Simulation summary

## amorphous InGaZnO₄ quenched at 270 K/ps, Ga atom (bonded to 4 O; 3.45 Å from the defect) at an O vacancy (charge 0; the missing O was bonded to 1 In, 1 Ga and 2 Zn; nearest metals In at 1.6 Å, Zn at 1.8 Å, Ga at 2.3 Å, Zn at 2.8 Å and Ga at 3.4 Å)
r²SCAN results
remark: not checked against measurements; a learned potential made the glass; with the core hole its sign may differ
initial-state chemical shift of the Ga 1s binding energy from its mean in the defect-free film: 0.15 eV
Ga 1s binding energy shift in the initial-state approximation, relative to the same atom without the defect: 0.07 eV

## amorphous Ga-Zn mixed oxide with a molar Ga-to-Zn ratio of 5:1, Ga atom (bonded to 5 O; 3.79 Å from the defect) at an O vacancy (charge 0; the missing O was bonded to 2 Ga and 2 Zn; nearest metals Ga at 1.5 Å, Ga at 1.7 Å, Zn at 2.5 Å, Zn at 2.6 Å and Ga at 3.3 Å)
r²SCAN results
remark: not checked against measurements; a learned potential made the glass; with the core hole its sign may differ
initial-state chemical shift of the Ga 1s binding energy from its mean in the defect-free film: -0.22 eV
Ga 1s binding energy shift in the initial-state approximation, relative to the same atom without the defect: -0.17 eV